reaction CH<sub>3</sub>OH* + O* → CH<sub>3</sub>O* + OH* on the Ru(10-15) surface; r2SCAN+rVV10//rev-vdW-DF2 (remark: not checked against measurements); reaction energy (each species adsorbed separately): -0.45 eV
bare Mo(110), reaction BuPO3H2 → O2P(OH)Bu* + H* (by O-H scission; BuPO3H2 = butylphosphonic acid), 1.12 nm² cell; r2SCAN+rVV10 (remark: not checked against measurements); reaction energy (from the separated reactants to the adsorbed products, with the surface annealed): -3.90 eV